[PBE0-D3(BJ)//ωB97X-D3(BJ)] fragmentation of an isolated ZnCl(NSi2H6) molecule into ZnCl⁻ and NSi2H6 upon electron attachment (remark: not checked against measurements): thermodynamic threshold (T = 0 K) = 1.65 eV
[B2GP-PLYP-D3(BJ)//ωB97X-D3(BJ)] gas-phase dissociative electron attachment e⁻ + ZnCl(OPh) → Zn(OPh)⁻ + Cl (remark: not checked against measurements): thermodynamic threshold (T = 0 K) = 2.13 eV
[CCSD(T)//ωB97X-D3(BJ)] the gas-phase ion-pair formation e⁻ + C2F5Cl → CF2Cl⁺ + CF3⁻ + e⁻, parent molecule: chloropentafluoroethane (remark: not checked against measurements): thermodynamic threshold (T = 0 K) = 10.75 eV
[ωB97M-V//ωB97X-D3(BJ)] gas-phase dissociative electron attachment e⁻ + AlBr3(OMe2) → AlBr2(OMe2)⁻ + Br (remark: not checked against measurements): thermodynamic threshold (T = 0 K) = 2.75 eV
[ωB97M-V//ωB97X-D3(BJ)] the gas-phase dissociative electron attachment e⁻ + SnClBr2 → SnBr2 + Cl⁻ (remark: not checked against measurements): thermodynamic threshold (T = 0 K) = -1.63 eV
[r²SCAN-D4//ωB97X-D3(BJ)] electron-impact dissociative attachment of PdBr2 gas forming PdBr and Br⁻ (remark: not checked against measurements): thermodynamic threshold (T = 0 K) = -1.14 eV
[r²SCAN-D4//ωB97X-D3(BJ)] the gas-phase dissociative electron attachment e⁻ + NiOBr → NiO⁻ + Br (remark: not checked against measurements; a ground state's spin is unsure): thermodynamic threshold (T = 0 K) = 1.74 eV
[CCSD(T)//ωB97X-D3(BJ)] gas-phase ion-pair formation e⁻ + SiMe(OH)2 → SiMe(OH)⁺ + OH⁻ + e⁻ (remark: not checked against measurements): thermodynamic threshold (T = 0 K) = 10.36 eV
[r²SCAN-D4//ωB97X-D3(BJ)] the gas-phase ion-pair formation e⁻ + YBr3 → YBr2⁺ + Br⁻ + e⁻ (remark: not checked against measurements): thermodynamic threshold (T = 0 K) = 7.85 eV
[CCSD(T)//ωB97X-D3(BJ)] the gas-phase dissociative ionization e⁻ + TiF3(NH3) → TiF3 + NH3⁺ + 2 e⁻ (remark: not checked against measurements): thermodynamic threshold (T = 0 K) = 11.19 eV
[PBE0-D3(BJ)//ωB97X-D3(BJ)] the gas-phase dissociative ionization e⁻ + Si(NMe2)3(OMe) → Si(NMe2)3 + OCH3⁺ (rearranged) + 2 e⁻ (remark: not checked against measurements): thermodynamic threshold (T = 0 K) = 12.23 eV
[PBE0-D3(BJ)//ωB97X-D3(BJ)] gas-phase DEA pathway from MgCl(SH) to the fragment anion SH⁻ and its neutral counterpart MgCl (remark: not checked against measurements): thermodynamic threshold (T = 0 K) = 1.23 eV
[ωB97M-V//ωB97X-D3(BJ)] gas-phase dissociative electron attachment e⁻ + NHtBu → tBu⁻ + NH, parent molecule: tert-butylaminyl radical (remark: not checked against measurements): thermodynamic threshold (T = 0 K) = 3.43 eV
[CCSD(T)//ωB97X-D3(BJ)] AlCl(NCO)⁺ formation from gas-phase AlCl2(NCO) (e⁻ + AlCl2(NCO) → AlCl(NCO)⁺ + Cl + 2e⁻) (remark: not checked against measurements): thermodynamic threshold (T = 0 K) = 12.74 eV
[ωB97M-V//ωB97X-D3(BJ)] gas-phase dissociative ionization e⁻ + GaCl3(thf) → GaCl2(thf)⁺ + Cl + 2 e⁻, thf: tetrahydrofuran (remark: not checked against measurements): thermodynamic threshold (T = 0 K) = 10.80 eV
[ωB97M-V//ωB97X-D3(BJ)] gas-phase ion-pair formation e⁻ + Ga(CH2SiMe3)Cl2 → Ga(CH2SiMe3)Cl⁺ + Cl⁻ + e⁻ (remark: not checked against measurements): thermodynamic threshold (T = 0 K) = 7.35 eV
[B2GP-PLYP-D3(BJ)//ωB97X-D3(BJ)] the gas-phase dissociative ionization e⁻ + SiHFClI → SiHFI + Cl⁺ + 2 e⁻ (remark: not checked against measurements): thermodynamic threshold (T = 0 K) = 17.55 eV
[r²SCAN-D4//ωB97X-D3(BJ)] polar dissociation of an isolated MoCl2(CO)2 molecule to MoCl2(CO)⁻ and CO⁺ by electron impact (remark: not checked against measurements): thermodynamic threshold (T = 0 K) = 13.46 eV
[B2GP-PLYP-D3(BJ)//ωB97X-D3(BJ)] gas-phase dissociative electron attachment e⁻ + MeSO3H → CH2SO2OH⁻ + H, parent molecule: methanesulfonic acid (remark: not checked against measurements): thermodynamic threshold (T = 0 K) = 2.06 eV
[r²SCAN-D4//ωB97X-D3(BJ)] gas-phase dissociative electron attachment e⁻ + Mo(NtBu)(NMe2)2 → Mo(NtBu)(NMe2) + NMe2⁻ (remark: not checked against measurements; a ground state's spin is unsure): thermodynamic threshold (T = 0 K) = 2.45 eV
[B2GP-PLYP-D3(BJ)//ωB97X-D3(BJ)] gas-phase EI fragmentation SeO2F2 + e⁻ → [SeO2F]⁺ (rearrangement ion) + F + 2e⁻ (remark: not checked against measurements): thermodynamic threshold (T = 0 K) = 14.16 eV
[B2GP-PLYP-D3(BJ)//ωB97X-D3(BJ)] the gas-phase dissociative ionization e⁻ + GaCl2(OSiMe3) → GaCl(OSiMe3) + Cl⁺ + 2 e⁻ (remark: not checked against measurements): thermodynamic threshold (T = 0 K) = 17.09 eV
[B2GP-PLYP-D3(BJ)//ωB97X-D3(BJ)] gas-phase ion-pair formation e⁻ + CuCl(SMe2) → Cu(SMe2)⁺ + Cl⁻ + e⁻ (remark: not checked against measurements): thermodynamic threshold (T = 0 K) = 7.08 eV
[B2GP-PLYP-D3(BJ)//ωB97X-D3(BJ)] gas-phase dissociative electron attachment e⁻ + Ru(dmbd) → Ru⁻ + dmbd, dmbd: 2,3-dimethylbutadiene (remark: not checked against measurements; an atom's spin-orbit lowering may be too small): thermodynamic threshold (T = 0 K) = 1.83 eV
[ωB97M-V//ωB97X-D3(BJ)] gas-phase ion-pair formation e⁻ + Ti(NCO)(OMe)3 → Ti(OMe)3⁺ + NCO⁻ + e⁻ (remark: not checked against measurements): thermodynamic threshold (T = 0 K) = 7.50 eV
[r²SCAN-D4//ωB97X-D3(BJ)] Fe(CO)2⁺ formation from gas-phase FeI(CO)2 (e⁻ + FeI(CO)2 → Fe(CO)2⁺ + I + 2e⁻) (remark: not checked against measurements): thermodynamic threshold (T = 0 K) = 9.82 eV
[B2GP-PLYP-D3(BJ)//ωB97X-D3(BJ)] ionizing electron collision that splits a free YF molecule to give F + Y⁺ + 2e (remark: not checked against measurements; a ground state's spin is unsure): thermodynamic threshold (T = 0 K) = 13.05 eV
[r²SCAN-D4//ωB97X-D3(BJ)] gas-phase dissociative electron attachment e⁻ + InH3(OMe2) → InH2(OMe2)⁻ (as loosely held pieces) + H (remark: not checked against measurements): thermodynamic threshold (T = 0 K) = 1.98 eV
[ωB97M-V//ωB97X-D3(BJ)] CF3CH + H⁺ + 2e⁻ channel in the electron ionization of gas-phase CF3CH2, parent molecule: 2,2,2-trifluoroethyl radical (remark: not checked against measurements): thermodynamic threshold (T = 0 K) = 18.25 eV
[ωB97M-V//ωB97X-D3(BJ)] ion-pair production in the gas phase (e + TiHCl2 → TiHCl⁺ + Cl⁻ + e) (remark: not checked against measurements): thermodynamic threshold (T = 0 K) = 8.81 eV
[r²SCAN-D4//ωB97X-D3(BJ)] ionizing electron collision that splits a free SiN molecule to give N + Si⁺ + 2e, parent molecule: silicon mononitride (remark: not checked against measurements): thermodynamic threshold (T = 0 K) = 12.82 eV
[PBE0-D3(BJ)//ωB97X-D3(BJ)] gas-phase dissociative electron attachment e⁻ + Hf(EtCp)(NMe2)3 → Hf(EtCp)(NMe2)2 + NMe2⁻ (remark: not checked against measurements): thermodynamic threshold (T = 0 K) = 3.30 eV